1. Br₆Cs₂Mo (Fm3̄m, #225), Se_Br center, 1 in 24: r²SCAN spin polarisation near the Fermi level 98.54 %, net spin moment of the cell 7 μB, largest spin moment on one atom 1.634 μB
2. B₂FeO₄ (C2/c, #15), neutral B_Fe center, 28-atom cell: GGA-PBEsol (remark: not the ground state; doubtful: two programs disagree under PBEsol) spin polarisation near the Fermi level -99.97 %
3. Ga₂Mn₂Se₅ (P3̄m1, #164), two-dimensional structure, 2 layers: rVV10 (remark: not the ground state; doubtful) spin polarisation near the Fermi level -0.81 %
4. AgCrTe₂ (R3̄m, #166), (112̄0) facet, 3.9 Å film: MGGAC spin polarisation near the Fermi level 100 %, largest spin moment on one atom 3.507 μB
5. F₆PdRu (R3̄, #148): r²SCAN (remark: doubtful: a missing or small moment may come from starting with too little spin, or none) spin polarisation near the Fermi level 2.19 %
6. Ag₂Au₆Mn (C2/m, #12), (100) facet, 8.6 Å film: r2SCAN+rVV10 (remark: doubtful) spin polarisation near the Fermi level 0.50 %
7. AuC₂Cr₄Ga (P6̄m2, #187), neutral V_Cr center (site 2 of 2), 32-atom cell: r²SCAN (remark: doubtful) spin polarisation near the Fermi level 24.98 %, net spin moment of the cell 10.3 μB, largest spin moment on one atom 2.128 μB
8. CoIr₂Sc₃ (P3̄m1, #164), Zr_Sc center (next to 1 Co and 7 Ir), 16.7% Zr: LDA (remark: doubtful: the average over energy may be far from the value at the Fermi level itself, and can even change the other way) spin polarisation near the Fermi level 5.36 %
9. Au₂MgMn (P4/mmm, #123), (110) facet, 6.8 Å film: GGA-PBEsol (remark: doubtful) spin polarisation near the Fermi level -33.53 %
10. TiIr2RhAl4 (R-3m), (11-20) surface, 4.3 Å film: HISS (remark: not the ground state) spin polarisation near the Fermi level -10.50 %, largest spin moment on one atom 0.814 μB
11. Gd4PdGa12 (Im-3m), Si substituting for Ga (9-fold site), 1 in 24: r²SCAN (remark: doubtful) spin polarisation near the Fermi level -6.81 %, net spin moment of the cell 56.14 μB
12. AlCo₂Ir (P4/mmm, #123), (110) facet, 7.4 Å film: GGA-PBEsol spin polarisation near the Fermi level -14.40 %, largest spin moment on one atom 0.658 μB
13. CInTiV (P6₃mc, #186), neutral v_C center, 32-atom cell: r2SCAN+D3(BJ)-ATM spin polarisation near the Fermi level 7.07 %, largest spin moment on one atom 1.050 μB
14. blue gold (AuIn₂), Gd_In center, 1 in 16: HISS spin polarisation near the Fermi level 1.14 %, net spin moment of the cell 7.45 μB, largest spin moment on one atom 7.154 μB
15. Ga₃PtRu₂, film with its surfaces parallel to the (010) planes, about 13 Å thick ({110} on the underlying cubic axes), with Fe for the outermost Ru: r²SCAN spin polarisation near the Fermi level -15.09 %, largest spin moment on one atom 2.714 μB
16. lithium iron dioxide (Cmcm, #63): GGA-PBEsol (remark: doubtful) spin polarisation near the Fermi level 14.04 %, largest spin moment on one atom 3.630 μB [experiment: LiFeO2 (tetragonal, I41/amd): ordered moment = 4.5 μB (for Fe, 77 K)]
17. CoAuAgSn2 (P3m1), (11-20) surface, 4.3 Å film: HSE03 (remark: doubtful) spin polarisation near the Fermi level 4.31 %
18. Ni₇Pd (Fm3̄m, #225): r²SCAN (remark: doubtful: the average over energy may be far from the value at the Fermi level itself, and can even change the other way) spin polarisation near the Fermi level -73.62 %
19. InNdPt (P6̄2m, #189): GGA-PBEsol spin polarisation near the Fermi level 68.91 %, largest spin moment on one atom 3.240 μB
20. Al₆Co₅Rh (P4/mmm, #123), Sn_Al center (site 1 of 3), 1 in 24: r²SCAN (remark: doubtful) spin polarisation near the Fermi level 12.33 %, net spin moment of the cell 1.097 μB, largest spin moment on one atom 0.707 μB
21. CuFePd₂ (P4/mmm, #123), (110) facet, 7.7 Å film: optPBE-vdW (remark: doubtful) spin polarisation near the Fermi level -61.68 %
22. YbCo2 (Fd-3m), neutral Yb vacancy, 24-atom cell: GGA-PBEsol spin polarisation near the Fermi level -62.94 %, largest spin moment on one atom 1.538 μB
23. CaCu₂O₃ (Pmmn, #59), Cr_Ca center, 1 in 8: HSE spin polarisation near the Fermi level -7.94 %, largest spin moment on one atom 2.596 μB
24. URuSi (Pnma), Lu substituting for U, 1 in 8: GGA-PBEsol spin polarisation near the Fermi level 21.28 %, net spin moment of the cell 6.912 μB, largest spin moment on one atom 1.228 μB